Calculated properties

[LDA] Cd₂Zn₂Te₃Se [R3m]: bulk modulus = 51 GPa
[PBEsol] MnHg₂S₃ [I4̄m2]: lattice constant a = 4.031 Å, lattice constant c = 17.19 Å
[HSE06] Ga4As3P [P-43m] (remark: doubtful: it includes the strain energy of another functional's geometry): energy of mixing from GaP and GaAs in the F-43m structure = 6.078 meV/atom
[r2SCAN] Y2Sc3N5 [I4/mmm], (110) surface, 9.3 Å film: electron affinity = 2.86 eV
[PBE] aluminium (Al), (0001) thin film, roughly 7 Å in thickness, outermost Al sites occupied by Co: density of states within about 0.2 eV of the Fermi level = 1.512 states/eV per atom, spin polarisation near the Fermi level = -61.62 %
[r2SCAN] SrSiO3 [Pm-3m], Ga substituting for Si, 1 in 8: substitution energy = 2.95 eV
[PW91] lithium aluminium oxide (LiAlO₂) [P4₁2₁2], (001) slab, 6.3 Å thick film: ionization potential = 6.40 eV
[PBE] ScNiSi [Pnma], hafnium atom occupying a scandium lattice site, 12.5% Hf-doped: density of states within about 0.4 eV of the Fermi level = 0.539 states/eV per atom